Simulation summary

| Formula | Case | Theory | Remark | Reaction energy (electronic) [eV] | Gibbs reaction energy at 200 °C, all gases at 1 bar each [eV] | Gibbs reaction energy at 300 °C, all gases at 1 bar each [eV] | Gibbs reaction energy at 400 °C, all gases at 1 bar each [eV] |
|---|---|---|---|---|---|---|---|
| reaction 3 MoCl4(g) + 7/2 SiH2I2(g) → Mo3Si(s) + 5/2 SiCl2(g) + 7 HCl(g) + 7 I(g) | - | r²SCAN+rVV10//rev-vdW-DF2 | this method missed its lab check, putting depositions too far uphill | 13.73 | 8.40 | 7.32 | 6.24 |
| reaction Ru(EtCp)2(g) + 2 CH3OH(g) + 15 O2(g) → Ru(s) + 16 CO2(g) + 13 H2(g) | - | rev-vdW-DF2 | this method missed its lab check, putting depositions too far uphill | -57.50 | -65.29 | -66.50 | -67.75 |
| the reaction Mo(C6H6)2(g) → Mo(s) + 2 C6H6(g) | - | RPBE//rev-vdW-DF2 | this method missed its lab check, putting depositions too far uphill | -1.85 | -2.63 | -2.79 | -2.95 |
| the reaction Rh(CH2CHCHCH2)Cp(g) + 47/2 H2O2(g) → Rh(s) + 9 CO2(g) + 29 H2O(g) | - | rev-vdW-DF2 | this method missed its lab check, putting depositions too far uphill | -73.90 | -82.96 | -84.76 | -86.51 |
| reaction RuCp2(g) + 1/3 Si3H8(g) → RuSi(s) + 2 CpH(g) + 1/3 H2(g) | - | r²SCAN+rVV10//rev-vdW-DF2 | this method missed its lab check, putting depositions too far uphill | -1.40 | -2.07 | -2.23 | -2.37 |
| reaction Co(Me-amd)2(g) + Al(CH3)3(g) → CoAl(s) + 2 CH3CN(g) + 5/2 C2H4(g) + 2 HCN(g) + 9/2 H2(g) | Me-amd: N,N'-dimethylacetamidinate | rev-vdW-DF2 | this method missed its lab check, putting depositions too far uphill | 5.25 | -1.47 | -2.62 | -3.77 |
| reaction 48/13 Al3Ta(s) + Ta((CH3)3CN)(N(CH3)2)3(g) → 23/13 Al4C3(s) + 4 AlN(s) + 61/13 TaC(s) + 27/2 H2(g) | - | RPBE//rev-vdW-DF2 | this method missed its lab check, putting depositions too far uphill | -5.32 | -14.77 | -16.09 | -17.45 |
| reaction 3 Rh(acac)3(g) + 4 SiH3N(CH3)2(g) → Rh3Si4(s) + 4 CH3NCH2(g) + 9 CH3CCH(g) + 63/8 CH2CO(g) + 9/4 CO2(g) + 8 H2(g) + 45/8 H2O(g) | acac: acetylacetonate | optB88-vdW//rev-vdW-DF2 | this method missed its lab check, putting depositions too far uphill | 29.37 | 4.05 | -0.59 | -5.20 |
| the reaction IrH(PF3)4(g) + SiHCl3(g) + 1/2 H2(g) → IrSi(s) + 4 PF3(g) + 3 HCl(g) | - | optB88-vdW//rev-vdW-DF2 | this method missed its lab check, putting depositions too far uphill | 3.08 | -0.48 | -1.16 | -1.83 |
| reaction Ir(acac)3(g) + AlCl3(g) + 12 H2(g) → IrAl(s) + 15/2 C2H4(g) + 3 HCl(g) + 6 H2O(g) | acac: acetylacetonate | optB88-vdW//rev-vdW-DF2 | this method missed its lab check, putting depositions too far uphill | 2.07 | -0.08 | -0.79 | -1.44 |
| reaction Ir(C2H4)2(acac)(g) + 3 (CH3)2NNH2(g) → Ir(s) + 3 CH3NCH2(g) + 2 C2H4(g) + 3 HCN(g) + 2 CO(g) + 13/2 H2(g) | acac: acetylacetonate | RPBE//rev-vdW-DF2 | this method missed its lab check, putting depositions too far uphill | 6.44 | -4.30 | -6.12 | -7.95 |
| reaction Al(C2H5)3(g) + Ni(CO)4(g) → NiAl(s) + 3 C2H4(g) + 4 CO(g) + 3/2 H2(g) | - | optB88-vdW//rev-vdW-DF2 | this method missed its lab check, putting depositions too far uphill | 4.19 | -0.50 | -1.35 | -2.19 |